Relaxed structures from a DFT study of interstitial H in a stack of monoclinic HfO2(010) between TiN(001) electrodes with 7.5 more O per nm²

They can include metastable forms and reference structures, such as a clean host or a free molecule. Learned potentials proposed many of the starting structures, and made any amorphous part.

A periodic cell (HHf56N60O128Ti60), relaxed in r2SCAN:
305
Lattice="10.59 0 0 3.6134 10.0883 0 0.1705 -0.6816 30.7804" pbc="T T T"
Ti 1.57 4.266 0.014
Ti 3.878 5.997 0.037
Ti 12.746 8.516 0.031
Ti 3.289 1.755 0.162
N 10.089 4.869 0.212
N 5.948 5.524 0.233
N 8.286 7.259 0.153
N 9.588 0.392 0.33
N 5.301 1.471 0.348
N 1.217 2.197 0.314
N 7.564 3.128 0.335
N 3.58 3.884 0.294
N 12.424 6.402 0.255
N 4.255 8.003 0.336
N 10.705 8.92 0.254
N 6.584 9.722 0.343
Ti 10.019 4.745 2.13
Ti 8.315 7.261 2.104
Ti 7.69 3.05 2.239
Ti 10.65 8.939 2.246
N 0.923 0.078 2.35
Ti 9.457 0.53 2.286
N 7.389 0.947 2.251
Ti 5.333 1.363 2.331
N 3.259 1.778 2.341
Ti 1.168 2.211 2.31
N 12.088 4.312 2.275
N 8.011 5.177 2.293
Ti 5.968 5.576 2.27
N 3.892 5.98 2.301
Ti 12.401 6.411 2.306
N 12.736 8.498 2.317
Ti 6.588 9.718 2.322
N 9.732 2.646 2.388
N 5.627 3.483 2.384
Ti 3.607 3.889 2.359
N 10.344 6.838 2.376
N 6.288 7.644 2.375
Ti 4.24 8.068 2.355
N 8.639 9.337 2.358
N 9.436 0.524 4.439
Ti 3.272 1.794 4.444
Ti 12.068 4.331 4.432
N 10.048 4.743 4.438
Ti 8.023 5.176 4.448
Ti 10.356 6.831 4.444
Ti 12.716 8.494 4.435
Ti 0.906 0.092 4.462
Ti 7.385 0.942 4.455
N 5.33 1.366 4.47
N 1.199 2.213 4.455
Ti 9.723 2.664 4.48
N 7.69 3.07 4.475
Ti 5.648 3.496 4.482
N 3.56 3.891 4.464
N 5.959 5.57 4.46
Ti 3.882 5.979 4.462
N 12.402 6.409 4.466
N 8.32 7.249 4.483
Ti 6.286 7.64 4.495
N 4.211 8.078 4.466
N 10.681 8.926 4.46
Ti 8.643 9.302 4.486
N 6.586 9.758 4.469
N 8.639 9.348 6.549
N 0.919 0.091 6.588
Ti 9.543 0.41 6.554
N 7.351 0.922 6.596
Ti 5.233 1.368 6.609
N 3.249 1.796 6.596
Ti 1.205 2.264 6.607
N 9.728 2.655 6.564
Ti 7.699 3.238 6.608
N 5.626 3.479 6.614
Ti 3.541 3.893 6.595
N 12.08 4.332 6.556
N 8.023 5.172 6.587
Ti 5.942 5.585 6.634
N 3.877 5.987 6.641
Ti 4.184 8.068 6.583
N 12.726 8.5 6.559
Ti 6.577 9.76 6.594
Ti 12.394 6.428 6.688
N 10.353 6.818 6.679
N 6.267 7.661 6.654
Ti 10.664 8.868 6.699
Ti 8.333 7.223 6.761
Ti 10.082 4.738 6.876
H 7.964 1.383 7.292
N 9.44 0.456 8.565
N 5.252 1.401 8.599
N 1.215 2.183 8.595
N 3.535 3.935 8.613
N 4.184 8.081 8.646
N 6.573 9.742 8.626
N 7.673 3.008 8.67
N 5.931 5.555 8.674
N 12.42 6.56 8.684
N 8.28 7.281 8.744
N 10.659 8.945 8.658
Ti 0.889 0.131 8.791
N 10.054 4.701 8.785
Ti 5.603 3.445 8.877
Ti 3.893 5.958 8.895
Ti 6.222 7.704 8.921
Ti 7.317 0.863 9.192
Ti 3.257 1.792 9.19
Ti 10.313 6.915 9.299
Ti 12.77 8.453 9.289
Ti 9.632 2.548 9.445
Ti 1.576 3.992 9.519
Ti 8.444 9.598 9.527
Ti 7.994 5.02 9.619
O 0.991 0.372 10.542
O 6.313 0.392 10.627
O 8.586 1.251 10.635
O 3.761 0.749 10.733
O 2.744 2.974 10.686
O 5.545 3.306 10.656
O 10.86 3.053 10.79
O 3.919 5.878 10.827
O 11.275 7.826 10.81
O 6.037 7.916 10.821
O 9.307 6.151 10.854
O 8.592 3.696 10.97
O 11.965 5.273 10.971
O 13.611 8.405 11.02
O 6.895 5.508 11.075
O 8.534 8.565 11.138
Hf 4.804 9.089 11.935
Hf 10.272 4.69 11.954
Hf 5.148 4.752 11.991
Hf 12.86 6.771 12.112
Hf 10.234 9.13 12.098
Hf 7.584 7.039 12.209
Hf 3.067 1.852 12.344
Hf 8.349 2.064 12.432
O 1.543 0.712 13.059
O 6.881 0.8 13.124
O 4.475 3.212 13.265
O 11.376 5.832 13.298
O 6.106 5.926 13.328
O 9.781 3.262 13.421
O 3.488 5.637 13.415
O 3.688 8.178 13.44
O 11.68 8.303 13.401
O 6.362 8.384 13.408
O 1.893 3.162 13.499
O 7.112 3.301 13.496
O 8.76 5.698 13.454
O 9.034 8.23 13.526
O 9.464 0.773 13.591
O 4.192 0.74 13.663
Hf 5.742 1.93 14.432
Hf 11.078 1.898 14.409
Hf 10.266 6.926 14.557
Hf 4.94 6.975 14.556
Hf 3.085 4.154 14.866
Hf 8.383 4.196 14.915
Hf 7.614 9.228 14.913
Hf 12.909 9.225 14.864
O 0.405 0.193 15.574
O 5.693 0.223 15.619
O 4.733 5.27 15.663
O 10.02 5.276 15.705
O 4.317 2.795 15.945
O 1.669 2.797 15.992
O 6.968 2.818 15.986
O 9.618 2.797 15.983
O 3.504 7.85 16.037
O 6.164 7.874 15.973
O 11.47 7.874 15.963
O 8.81 7.846 16.063
O 12.705 5.3 16.245
O 3.039 0.229 16.346
O 8.345 0.228 16.32
O 7.407 5.321 16.281
Hf 5.752 4.204 17.047
Hf 11.053 4.177 17.055
Hf 4.933 9.257 17.064
Hf 10.241 9.254 17.06
Hf 3.065 1.939 17.477
Hf 8.365 1.933 17.476
Hf 7.534 6.985 17.51
Hf 12.825 6.967 17.491
O 1.35 0.883 18.17
O 6.658 0.876 18.181
O 5.829 5.911 18.205
O 11.133 5.902 18.201
O 4.493 3.319 18.503
O 9.787 3.317 18.521
O 3.672 8.368 18.549
O 1.851 3.33 18.606
O 7.145 3.332 18.604
O 6.322 8.375 18.6
O 8.972 8.377 18.558
O 11.623 8.361 18.598
O 3.186 5.904 18.926
O 8.481 5.909 18.934
O 3.995 0.881 18.958
O 9.293 0.87 18.953
Hf 5.717 1.942 19.637
Hf 11.007 1.937 19.643
Hf 4.89 6.987 19.644
Hf 10.19 6.984 19.642
Hf 3.121 4.201 20.076
Hf 8.413 4.199 20.078
Hf 7.596 9.249 20.077
Hf 12.887 9.243 20.08
O 0.408 0.214 20.757
O 5.699 0.226 20.765
O 4.825 5.281 20.791
O 10.122 5.275 20.787
O 1.69 2.814 21.121
O 6.981 2.819 21.124
O 6.162 7.856 21.112
O 11.457 7.854 21.119
O 4.338 2.816 21.167
O 9.631 2.807 21.165
O 3.519 7.866 21.215
O 8.815 7.867 21.197
O 3.049 0.216 21.55
O 8.343 0.217 21.549
O 2.181 5.276 21.516
O 7.469 5.28 21.517
Hf 5.775 4.214 22.223
Hf 11.066 4.201 22.214
Hf 4.947 9.248 22.244
Hf 10.239 9.254 22.243
Hf 3.073 1.932 22.654
Hf 8.361 1.93 22.665
Hf 7.551 7.005 22.661
Hf 12.845 6.988 22.672
O 1.347 0.874 23.368
O 6.64 0.874 23.389
O 11.194 5.868 23.44
O 5.896 5.883 23.463
O 4.5 3.34 23.676
O 9.789 3.337 23.662
O 6.346 8.389 23.723
O 8.987 8.39 23.731
O 11.635 8.373 23.75
O 1.84 3.309 23.754
O 7.127 3.311 23.759
O 3.693 8.39 23.772
O 3.276 5.915 24.047
O 8.585 5.912 24.013
O 3.996 0.905 24.141
O 9.274 0.881 24.136
Hf 10.982 1.952 24.82
Hf 4.926 7.022 24.837
Hf 10.224 6.996 24.809
Hf 5.69 1.962 24.851
Hf 3.065 4.217 25.161
Hf 8.337 4.254 25.161
Hf 7.555 9.287 25.294
Hf 12.868 9.26 25.311
O 10.847 0.326 26.04
O 5.575 0.311 26.104
O 9.546 2.945 26.216
O 11.51 7.875 26.246
O 6.156 7.991 26.205
O 1.629 2.795 26.327
O 6.901 2.875 26.325
O 4.307 3 26.27
O 4.505 5.544 26.282
O 9.829 5.488 26.257
O 8.843 7.934 26.291
O 7.206 5.343 26.398
O 12.474 5.25 26.391
O 3.56 7.965 26.445
O 8.163 0.281 26.693
O 2.898 0.37 26.661
Hf 10.267 9.117 27.332
Hf 5.005 9.278 27.344
Hf 10.985 4.161 27.512
Hf 5.708 4.416 27.585
Hf 8.308 2.078 27.671
Hf 2.804 6.466 27.72
Hf 8.297 6.512 27.733
Hf 3.17 2.114 27.784
O 10.023 2.637 28.608
O 11.659 5.705 28.638
O 4.92 2.825 28.71
O 6.593 5.932 28.703
O 9.949 7.495 28.739
O 9.235 5.054 28.85
O 0.622 0.307 28.928
O 1.927 3.3 28.9
O 7.251 3.418 28.907
O 4.039 5.367 28.891
O 7.669 8.142 28.89
O 12.989 7.936 29.031
O 5.248 8.184 29.042
O 6.303 -0.151 29.11
O 3.299 0.762 29.196
O 8.512 0.815 29.242
Ti 10.243 1.396 30.018
Ti 10.575 6.138 30.132
Ti 6.422 7.07 30.248
Ti 8.869 8.62 30.206
Ti 8.19 4.362 30.419
Ti 5.758 2.857 30.462
Ti 4.82 9.287 30.551
Ti 7.454 0.327 30.701

A periodic cell (HHf56N60O128Ti60), relaxed in r2SCAN:
305
Lattice="10.59 0 0 3.6134 10.0883 0 0.1705 -0.6816 30.7804" pbc="T T T"
Ti 1.587 4.236 0.023
Ti 3.895 5.949 0.048
Ti 12.765 8.456 0.045
Ti 3.234 1.717 0.13
N 10.096 4.787 0.206
N 5.967 5.434 0.249
N 8.308 7.23 0.155
N 9.539 0.386 0.338
N 5.303 1.429 0.314
N 1.231 2.154 0.311
N 7.62 3.048 0.329
N 3.6 3.838 0.287
N 12.442 6.357 0.258
N 4.267 7.966 0.334
N 10.728 8.86 0.254
N 6.563 9.706 0.338
Ti 5.322 1.257 2.15
Ti 10.032 4.699 2.139
Ti 8.34 7.206 2.093
N 0.934 0.028 2.348
Ti 9.483 0.476 2.313
N 7.39 0.885 2.278
N 3.286 1.719 2.337
Ti 1.183 2.176 2.334
Ti 7.699 2.981 2.253
N 12.105 4.268 2.271
N 8.031 5.116 2.294
Ti 5.999 5.53 2.264
N 3.914 5.936 2.3
Ti 12.417 6.351 2.313
N 12.764 8.442 2.323
Ti 10.693 8.882 2.275
Ti 6.585 9.662 2.322
N 9.741 2.598 2.384
N 5.647 3.4 2.418
Ti 3.636 3.84 2.362
N 10.368 6.772 2.367
N 6.305 7.6 2.37
Ti 4.251 8.018 2.353
N 8.648 9.291 2.354
H 6.007 1.82 3.938
Ti 3.224 1.786 4.449
Ti 12.106 4.258 4.433
Ti 0.898 0.077 4.485
N 9.484 0.472 4.471
Ti 7.539 0.788 4.518
N 5.326 1.289 4.508
N 1.22 2.17 4.46
Ti 9.773 2.606 4.465
N 7.69 2.998 4.504
Ti 5.645 3.627 4.537
N 3.588 3.853 4.472
N 10.068 4.684 4.452
Ti 8.064 5.131 4.49
N 5.995 5.556 4.475
Ti 3.905 5.933 4.47
N 12.431 6.365 4.472
Ti 10.382 6.799 4.458
N 8.352 7.191 4.483
Ti 6.318 7.569 4.514
N 4.243 8.041 4.479
Ti 12.744 8.457 4.455
N 10.708 8.852 4.47
Ti 8.671 9.19 4.478
N 6.618 9.729 4.476
N 8.669 9.304 6.537
N 0.946 0.056 6.603
Ti 9.474 0.465 6.616
N 3.289 1.753 6.556
Ti 1.215 2.22 6.609
N 9.765 2.602 6.594
N 5.657 3.431 6.625
Ti 3.566 3.871 6.585
N 12.105 4.292 6.567
N 8.057 5.098 6.569
Ti 5.997 5.546 6.642
N 3.91 5.958 6.644
Ti 4.195 8.036 6.591
N 12.778 8.439 6.565
Ti 6.634 9.72 6.625
N 7.401 0.891 6.69
Ti 5.331 1.308 6.726
Ti 7.753 2.993 6.667
Ti 12.422 6.352 6.672
N 10.39 6.747 6.659
N 6.31 7.631 6.678
Ti 10.723 8.876 6.7
Ti 8.39 7.169 6.809
Ti 10.088 4.675 6.852
N 9.493 0.387 8.601
N 5.197 1.448 8.612
N 1.242 2.2 8.598
N 3.549 3.926 8.61
N 4.228 8.046 8.648
N 10.849 8.802 8.611
N 6.602 9.743 8.624
N 7.694 3.013 8.69
N 5.978 5.524 8.696
N 12.452 6.406 8.714
N 8.314 7.076 8.73
Ti 0.916 0.094 8.784
N 10.112 4.668 8.795
Ti 5.667 3.437 8.906
Ti 3.923 5.931 8.914
Ti 6.245 7.649 8.913
Ti 7.514 0.82 9.026
Ti 3.164 1.965 9.183
Ti 10.386 6.884 9.304
Ti 12.818 8.386 9.265
Ti 9.692 2.621 9.51
Ti 12.146 4.169 9.479
Ti 8.004 5.098 9.592
Ti 8.318 9.829 9.72
O 6.437 0.33 10.476
O 1.079 0.386 10.533
O 8.647 1.295 10.618
O 2.735 3.055 10.692
O 5.574 3.302 10.685
O 3.751 0.844 10.802
O 10.902 3.097 10.826
O 3.943 5.874 10.838
O 11.321 7.821 10.819
O 6.061 7.935 10.818
O 9.336 6.184 10.876
O 8.623 3.737 10.986
O 11.978 5.307 11.022
O 13.651 8.413 11.017
O 6.913 5.524 11.088
O 8.544 8.6 11.124
Hf 4.817 9.113 11.938
Hf 10.276 4.722 11.99
Hf 5.176 4.765 12.004
Hf 12.866 6.818 12.144
Hf 10.266 9.156 12.054
Hf 7.588 7.064 12.212
Hf 2.98 1.952 12.386
Hf 8.312 2.113 12.397
O 6.8 0.861 13.03
O 1.475 0.767 13.066
O 4.429 3.262 13.281
O 11.371 5.885 13.328
O 6.103 5.974 13.335
O 9.739 3.294 13.433
O 3.48 5.681 13.443
O 6.356 8.431 13.398
O 11.673 8.354 13.399
O 1.83 3.236 13.524
O 7.069 3.351 13.483
O 8.747 5.737 13.469
O 3.679 8.224 13.453
O 9.032 8.281 13.507
O 9.388 0.826 13.624
O 4.116 0.811 13.687
Hf 11.023 1.935 14.433
Hf 5.71 1.964 14.416
Hf 4.922 7.006 14.564
Hf 10.239 6.97 14.563
Hf 3.064 4.201 14.889
Hf 8.357 4.226 14.916
Hf 7.596 9.27 14.903
Hf 12.889 9.26 14.874
O 0.381 0.227 15.585
O 5.693 0.251 15.588
O 4.714 5.306 15.678
O 9.996 5.31 15.712
O 1.645 2.829 16.004
O 4.297 2.831 15.953
O 6.945 2.845 15.977
O 9.592 2.83 15.993
O 3.489 7.88 16.048
O 6.15 7.909 15.97
O 11.453 7.908 15.966
O 8.79 7.883 16.062
O 8.327 0.256 16.337
O 12.684 5.336 16.262
O 7.385 5.351 16.285
O 3.029 0.256 16.357
Hf 5.734 4.228 17.052
Hf 11.028 4.213 17.063
Hf 4.917 9.285 17.069
Hf 10.218 9.287 17.058
Hf 3.043 1.968 17.481
Hf 8.341 1.963 17.482
Hf 7.514 7.015 17.51
Hf 12.805 7.003 17.501
O 1.329 0.911 18.174
O 6.625 0.909 18.175
O 5.811 5.939 18.209
O 11.113 5.934 18.209
O 4.472 3.347 18.508
O 9.766 3.346 18.527
O 1.828 3.359 18.613
O 7.123 3.36 18.606
O 3.653 8.397 18.556
O 6.301 8.401 18.602
O 8.951 8.405 18.558
O 11.599 8.396 18.601
O 3.165 5.933 18.932
O 8.459 5.937 18.936
O 3.97 0.91 18.967
O 9.267 0.9 18.961
Hf 5.694 1.967 19.643
Hf 10.986 1.962 19.647
Hf 4.87 7.01 19.647
Hf 10.167 7.012 19.646
Hf 3.101 4.225 20.079
Hf 8.393 4.226 20.08
Hf 7.576 9.274 20.079
Hf 12.867 9.27 20.084
O 0.386 0.24 20.763
O 5.679 0.25 20.768
O 4.806 5.304 20.796
O 10.101 5.3 20.791
O 1.671 2.834 21.125
O 6.961 2.842 21.126
O 6.143 7.877 21.115
O 11.438 7.876 21.121
O 4.318 2.84 21.172
O 9.61 2.832 21.168
O 3.499 7.89 21.22
O 8.794 7.892 21.201
O 8.318 0.24 21.549
O 7.448 5.303 21.52
O 12.751 5.297 21.518
O 3.029 0.236 21.553
Hf 5.756 4.235 22.227
Hf 11.047 4.221 22.215
Hf 4.928 9.268 22.245
Hf 10.219 9.273 22.245
Hf 3.057 1.95 22.658
Hf 8.343 1.95 22.666
Hf 7.532 7.025 22.665
Hf 12.828 7.006 22.674
O 1.336 0.889 23.375
O 6.625 0.888 23.399
O 11.177 5.884 23.443
O 5.878 5.901 23.47
O 4.486 3.354 23.68
O 9.773 3.353 23.664
O 6.326 8.406 23.727
O 8.968 8.406 23.736
O 11.616 8.389 23.745
O 1.824 3.328 23.752
O 7.11 3.328 23.76
O 3.676 8.407 23.776
O 8.565 5.926 24.016
O 3.981 0.919 24.143
O 9.264 0.894 24.126
O 3.259 5.933 24.052
Hf 10.967 1.966 24.819
Hf 4.909 7.042 24.844
Hf 10.203 7.009 24.809
Hf 5.674 1.975 24.855
Hf 3.05 4.232 25.159
Hf 8.321 4.268 25.162
Hf 7.527 9.301 25.302
Hf 12.848 9.271 25.304
O 5.535 0.33 26.124
O 10.809 0.35 26.053
O 9.537 2.961 26.211
O 11.483 7.893 26.238
O 6.127 8.013 26.212
O 1.621 2.81 26.32
O 6.895 2.886 26.326
O 4.297 3.02 26.27
O 9.818 5.499 26.261
O 4.495 5.56 26.295
O 8.816 7.939 26.297
O 12.466 5.266 26.393
O 7.194 5.355 26.407
O 3.535 7.979 26.45
O 2.856 0.39 26.649
O 8.122 0.297 26.658
Hf 10.245 9.123 27.319
Hf 4.968 9.303 27.358
Hf 10.983 4.166 27.514
Hf 5.704 4.424 27.594
Hf 8.316 2.075 27.654
Hf 2.824 6.455 27.727
Hf 8.298 6.503 27.745
Hf 3.168 2.119 27.773
O 10.034 2.626 28.595
O 11.671 5.699 28.645
O 4.936 2.805 28.697
O 6.602 5.922 28.727
O 9.955 7.481 28.742
O 1.932 3.29 28.9
O 7.262 3.39 28.917
O 9.245 5.038 28.853
O 4.052 5.34 28.893
O 7.684 8.138 28.902
O 0.606 0.311 28.958
O 13.019 7.914 29.048
O 5.243 8.186 29.037
O 6.364 -0.181 29.126
O 3.32 0.742 29.165
O 8.563 0.773 29.188
Ti 10.215 1.445 30.064
Ti 10.59 6.117 30.141
Ti 6.406 7.108 30.242
Ti 8.91 8.574 30.212
Ti 5.779 2.81 30.439
Ti 8.218 4.318 30.425
Ti 4.773 9.298 30.553
Ti 7.576 0.242 30.661
